Simulation summary

With PET-OMAD-S (machine-learned potential), we obtain for ScHf2B6 [P6/mmm] a cell volume per atom of 9.8 Å³/atom. With vdW-DF-cx, we obtain for tetragonal SrNiC [P42/mmc] a cell volume per atom of 17.6 Å³/atom. Calculations on rhombohedral Hf2WAl3 [R-3m] (under uniaxial strain of +1.5% in the [0001] direction) with SG4 yield a cell volume per atom of 17.4 Å³/atom. With DFT-PBEsol, we obtain for trigonal InAl3SbAs3 [P3m1] a cell volume per atom of 25.6 Å³/atom. Calculations on tetragonal MnPd5 [P4/mmm] with DFT-PBEsol (remark: not the ground state) yield a cell volume per atom of 14.4 Å³/atom. With DFT (LDA), we obtain for monoclinic YScAg4 [C2/m] (biaxial ε_∥ = +1%, (010) plane) a cell volume per atom of 18.7 Å³/atom. Calculations on orthorhombic ZrSe [Cmcm] with DFT-r2SCAN yield a cell volume per atom of 20.0 Å³/atom. With DFT-PBEsol, we obtain for tetragonal YSc2InN4 [P4/mmm] a cell volume per atom of 12.4 Å³/atom. Calculations on cubic TiTaMnNi [F-43m] (biaxial ε_∥ = -0.5%, (001) plane) with PET-MAD-S 1.6 (machine-learned potential) yield a cell volume per atom of 13.7 Å³/atom. Calculations on Rb2Cd2F4BrCl [I4mm] (at 0.5 GPa) with DFT-r2SCAN yield a cell volume per atom of 23.2 Å³/atom. Calculations on monoclinic GaAl3N3P [Cm] (biaxial ε_∥ = -3%, (010) plane) with DFT-r2SCAN yield a cell volume per atom of 12.4 Å³/atom. With DFT-PBEsol, we obtain for Mg2CoZn2In [C2/m] a cell volume per atom of 16.4 Å³/atom. Calculations on trigonal LaAuCdSb2 [P3m1] with DFT-r2SCAN yield a cell volume per atom of 29.9 Å³/atom. Calculations on orthorhombic Mg3TeS2 [Cmc21] with DFT-PBEsol yield a cell volume per atom of 25.6 Å³/atom. Calculations on monoclinic KNa3N4Cl2 [Cm] with DFT-PBEsol yield a cell volume per atom of 18.3 Å³/atom. With DFT-r2SCAN, we obtain for orthorhombic Be4ZrTi [Immm] (biaxial ε_∥ = -0.5%, (001) plane) a cell volume per atom of 12.4 Å³/atom.